DFT results

r2SCAN predicts that monoclinic Nb18Ga11Sb (space group C2) has a formation energy of -0.42 eV/atom.